PBE0 predicts that the vacancy-C pair (Vac_N–C_N) in N2OSi2 in Cmc21 (remark: C_N–v_N(+1) can rearrange into a lower defect; C_N–v_N can rearrange into a lower defect) has a transition level above valence band (+2/+1) of 0.85 eV.
HSE06 hybrid DFT gives Pm on Li's site in LiGeBO4 in I-4 (remark: further charges may be stable; 4f levels left out) a transition level above valence band (+2/0) of 4.49 eV and a transition level below conduction band (+2/0) of 2.30 eV.
r2SCAN meta-GGA predicts that Sr on Hf's site next to Sr on Hf's site in HfZrO4 in Pc (an ordered alloy) (remark: Sr_Hf–Sr_Hf(-4) can rearrange into a lower defect) has a transition level above valence band (-2/-4) of 0.86 eV.
DD-RSH-CAM predicts that In on Te's site in In6TeO12 in R-3 (remark: further charges may be stable) has a transition level above valence band (0/-2) of 1.36 eV, a transition level below conduction band (0/-2) of 2.58 eV, a transition level above valence band (-2/-3) of 2.59 eV and a transition level below conduction band (-2/-3) of 1.35 eV.
r²SCAN with HSE06 band edges gives O vacancy in pyrochlore Sc2Si2O7 in Fd-3m (site 48f at 0.43 0.12 0.12) (remark: further charges may be stable) a transition level above valence band (+2/+1) of 4.07 eV, a transition level below conduction band (+2/+1) of 1.61 eV, a transition level above valence band (+1/0) of 4.08 eV and a transition level below conduction band (+1/0) of 1.60 eV.
HSE06 hybrid DFT gives an O interstitial (O_i) in MgO3Zn2 in Imm2 (remark: further charges may be stable) a transition level above valence band (0/-2) of 3.20 eV and a transition level below conduction band (0/-2) of 0.00 eV.
r²SCAN with HSE06 band edges predicts that a Fe-for-Dy substitution in hexagonal Dy₃AgGeS₇ in P6₃, no. 173 (remark: 4f levels left out) has a transition level above valence band (+2/+1) of 0.24 eV, a transition level below conduction band (+2/+1) of 2.68 eV, a transition level above valence band (+1/0) of 0.28 eV, a transition level below conduction band (+1/0) of 2.64 eV, a transition level above valence band (0/-1) of 0.98 eV and a transition level below conduction band (0/-1) of 1.95 eV.
r²SCAN with HSE06 band edges gives a Ti interstitial (Ti_i) in brookite O2Ti (remark: further charges may be stable) a transition level above valence band (+4/+3) of 3.19 eV, a transition level below conduction band (+4/+3) of 0.68 eV, a transition level above valence band (+3/+2) of 3.29 eV and a transition level below conduction band (+3/+2) of 0.58 eV.